Simulation summary

Crystal, Symmetry, Case, Functional, Calculated band gap [eV], observed
Sn2GeSi, P-3m1, -, PBEsol, 0.0, -
AgGaSTe, "I2₁2₁2₁, no. 24", -, r2SCAN, 1.0, -
YAlCO, R-3m, "(11-20) surface, 5.2 Å film", HSEsol, 1.0, -
Rh4Co5, I4/mmm, "(110) surface, 10.8 Å film", PBEsol, 0.0, -
Mg₄In₃Al, "P4/mmm, no. 123", -, PBEsol, 0.0, -
Ru(0001), "R3̄m, no. 166", slab thickness = 17.1 Å, HSE06, 0.0, "bulk Ru (phase not stated): band gap = 0 eV (a metal, no gap)"
Y3PdAg2, P4/mmm, -, optB86b-vdW, 0.0, -
XA-type Fe₂CoSi(110), -, slab thickness = 7.8 Å, HSE06, 0.0, -
Ca₂Cu₂PAs(112̄0), "P6̄m2, no. 187", slab thickness = 8.1 Å, HSE06, 1.4, -
NiAgCu2In2, P3m1, "(11-20) surface, 6.6 Å film", HISS, 0.0, -
FeB-type TiSi, Pnma, -, LAK, 0.0, "band gap = 0 eV (metallic, no gap)"
PtPdZn₄, "C2/m, no. 12", -, HISS, 0.0, -
Pd₂AuCu₂, -, "(001) slab, film thickness ca. 9 Å, Miller indices {110} in the underlying tetragonal lattice, Pt substitution at the outermost Pd positions", rVV10, 0.0, -
Ni₈N(111), "Fm3̄m, no. 225", slab thickness = 12.3 Å, HSE06, 0.0, -
PtCu₃(0001), "P6₃/mmc, no. 194", slab thickness = 4.2 Å, HSE06, 0.0, "bulk PtCu3 (disordered fcc (A1), Fm-3m): band gap = 0 eV (metallic, no gap)"
Li2SnF6, C2/m, -, PBEsol, 5.1, -